DFT results

PET-OMAD-S (machine-learned potential) predicts that LaPd5Sn2 (I4/mmm) (remark: doubtful: the cell and its end members may not have kept one structure) has a ΔE_mix vs. Pm3̄m Pd₃Sn and Pm3̄m La₃Sn of -5.353 meV/atom.
PET-OMAD-S (machine-learned potential) gives La₅PdSn₂ (I4/mmm, no. 139) (remark: doubtful: the cell and its end members may not have kept one structure) a ΔE_mix vs. Pm3̄m Pd₃Sn and Pm3̄m La₃Sn of -21.43 meV/atom.